1. ZrNi4In intermetallic (F-43m, No. 216): PBE density of states within about 0.2 eV of the Fermi level 0.839 states/eV per atom
2. ScAgC2 (scandium silver carbide) (P4/nmm, No. 129), at 2 gigapascals: PBE density of states within about 0.2 eV of the Fermi level 0.210 states/eV per atom
3. RuSi2 (ruthenium silicide) (Fm-3m, No. 225), lattice fixed to that of CoSi2: PBEsol+SOC density of states within about 0.2 eV of the Fermi level 0.578 states/eV per atom, mean Fermi velocity 6.536 10⁵ m/s
4. TiMoAl2 (P4/mmm): PW91 density of states within about 0.2 eV of the Fermi level 0.768 states/eV per atom
5. Hf2Ti3N5 (hafnium titanium nitride) (R-3m, No. 166), under biaxial strain of +2% in the (0001) plane, other dimensions fixed: PBEsol density of states within about 0.2 eV of the Fermi level 0.414 states/eV per atom
6. NbCoSi (niobium cobalt silicide) (P-62m, No. 189): SCAN density of states within about 0.2 eV of the Fermi level 0.707 states/eV per atom
7. tungsten phosphide (P63/mmc, No. 194), relaxed at 2.5 GPa from wurtzite: PBEsol density of states within about 0.2 eV of the Fermi level 0.923 states/eV per atom, mean Fermi velocity 4.219 10⁵ m/s, enthalpy relative to the WC type structure 812.4 meV/atom
8. β-lithium aluminide, at 7.5 gigapascals: PBEsol density of states within about 0.2 eV of the Fermi level 0.163 states/eV per atom, mean Fermi velocity 5.358 10⁵ m/s